Simulation summary

compound, symmetry, theory, result
Ni2Pd3Pt3, "Immm, no. 71", r2SCAN, closest Ni–Pt contact distance 2.57 angstrom; closest Ni–Pd contact distance 2.59 angstrom; closest Pd–Pt contact distance 2.74 angstrom
CdCoHo4, "F-43m, no. 216", r2SCAN, closest Ho–Co contact distance 2.71 angstrom; Cd–Cd nearest-neighbor distance 3.00 angstrom; closest Ho–Cd contact distance 3.20 angstrom
B6BrO10Rb3, "R3m, no. 160", r2SCAN, closest B–O contact distance 1.36 angstrom; closest Rb–O contact distance 2.88 angstrom; closest Rb–Br contact distance 3.37 angstrom
V4Cr2Al3C3, C2/c, r2SCAN, closest Cr–C contact distance 2.00 angstrom; closest V–C contact distance 2.00 angstrom; closest Cr–Al contact distance 2.67 angstrom
KEuPd4, F-43m, r2SCAN, Pd–Pd nearest-neighbor distance 2.75 angstrom; closest Eu–Pd contact distance 3.22 angstrom; closest K–Pd contact distance 3.23 angstrom
AuNaNpSe3, "Cmcm, no. 63", r2SCAN+rVV10, closest Au–Se contact distance 2.54 angstrom; closest Np–Se contact distance 2.86 angstrom; closest Na–Se contact distance 3.10 angstrom
K2Ga2O(BO3)2, P321, r2SCAN, closest B–O contact distance 1.37 angstrom; closest Ga–O contact distance 1.79 angstrom; closest K–O contact distance 2.63 angstrom
CsAlSe2, C2/c, r2SCAN+rVV10, closest Al–Se contact distance 2.39 angstrom; closest Cs–Se contact distance 3.74 angstrom
Cd2KP3Zn2, "R-3m, no. 166", r2SCAN, closest Zn–P contact distance 2.37 angstrom; closest Cd–P contact distance 2.53 angstrom; closest K–P contact distance 3.35 angstrom
BaK2O7Pa2, "I4/mmm, no. 139", r2SCAN, closest Pa–O contact distance 2.01 angstrom; closest K–O contact distance 2.61 angstrom; closest Ba–O contact distance 2.96 angstrom
Gd2IrO2OsP2, "P-4m2, no. 115", r2SCAN, closest Gd–O contact distance 2.28 angstrom; closest Ir–P contact distance 2.34 angstrom; closest Os–P contact distance 2.34 angstrom
AsGeMnO, "P4/nmm, no. 129", r2SCAN+rVV10, closest Ge–O contact distance 2.08 angstrom; closest Mn–As contact distance 2.45 angstrom
B2Co3Tm, "P6/mmm, no. 191", r2SCAN, closest Co–B contact distance 2.05 angstrom; closest Tm–B contact distance 2.88 angstrom
Ge4Mn4Sc3, "Immm, no. 71", r2SCAN, closest Mn–Ge contact distance 2.48 angstrom; closest Sc–Ge contact distance 2.90 angstrom
HfPd2Si2, I4/mmm, r2SCAN, Si–Si nearest-neighbor distance 2.26 angstrom; closest Pd–Si contact distance 2.42 angstrom; closest Hf–Si contact distance 2.99 angstrom
Au8CaPd4, "I4/mmm, no. 139", r2SCAN, closest Pd–Au contact distance 2.70 angstrom; closest Ca–Au contact distance 3.10 angstrom
In4Mg3Sc, "I4/mmm, no. 139", r2SCAN, closest Mg–In contact distance 3.10 angstrom; closest Sc–In contact distance 3.13 angstrom
NiCl2·4H2O, P21/c, r2SCAN+U+rVV10, closest O–H contact distance 0.97 angstrom; closest Ni–O contact distance 2.05 angstrom; closest H–Cl contact distance 2.15 angstrom
CaPdTe, P63mc, r2SCAN, closest Pd–Te contact distance 2.64 angstrom; closest Ca–Pd contact distance 3.29 angstrom
P2RhRuSr, "I-4m2, no. 119", r2SCAN, closest Rh–P contact distance 2.32 angstrom; closest Ru–P contact distance 2.32 angstrom; closest Sr–P contact distance 3.30 angstrom
Hf3GeC, Cmcm, r2SCAN, closest Hf–C contact distance 2.26 angstrom; closest Hf–Ge contact distance 2.75 angstrom
Sc3MnFe8, R3m, r2SCAN, Fe–Fe nearest-neighbor distance 2.46 angstrom; closest Sc–Fe contact distance 2.83 angstrom; closest Mn–Fe contact distance 2.86 angstrom
MgNZr2, "R3m, no. 160", r2SCAN, closest Zr–N contact distance 2.25 angstrom; closest Mg–Zr contact distance 3.25 angstrom
Mg3Ga12Al, P4/mmm, r2SCAN, closest Ga–Al contact distance 2.88 angstrom; Ga–Ga nearest-neighbor distance 2.88 angstrom; closest Mg–Ga contact distance 2.92 angstrom
Au3Ba2Sn, "Pmm2, no. 25", r2SCAN, closest Au–Sn contact distance 2.73 angstrom; Au–Au nearest-neighbor distance 2.87 angstrom; closest Ba–Au contact distance 3.44 angstrom
AuMn2Rh, "Pmmm, no. 47", r2SCAN, Mn–Mn nearest-neighbor distance 2.65 angstrom; closest Mn–Rh contact distance 2.67 angstrom; closest Mn–Au contact distance 2.77 angstrom
La3Au2As4, C2/m, r2SCAN+rVV10, closest Au–As contact distance 2.56 angstrom; closest La–As contact distance 2.99 angstrom
LaPt5, P6/mmm, r2SCAN, Pt–Pt nearest-neighbor distance 2.70 angstrom; closest La–Pt contact distance 3.13 angstrom
CuMg2Pt4Si3, "P-4m2, no. 115", r2SCAN, closest Pt–Si contact distance 2.29 angstrom; closest Pt–Cu contact distance 2.54 angstrom; closest Mg–Pt contact distance 2.83 angstrom
C28H24CoN4O10, "P-1, no. 2", r2SCAN+rVV10, closest H–O contact distance 0.99 angstrom; closest H–C contact distance 1.08 angstrom; closest C–O contact distance 1.26 angstrom; closest N–O contact distance 1.30 angstrom; C–C nearest-neighbor distance 1.37 angstrom; closest Co–O contact distance 2.05 angstrom
Br5CuKSr, "C2/c, no. 15", r2SCAN+U+rVV10, closest Cu–Br contact distance 2.39 angstrom; closest Sr–Br contact distance 2.93 angstrom; closest K–Br contact distance 3.17 angstrom
Sr2Ca6Ru, Fm-3m, r2SCAN, closest Ca–Ru contact distance 2.75 angstrom; closest Sr–Ca contact distance 4.05 angstrom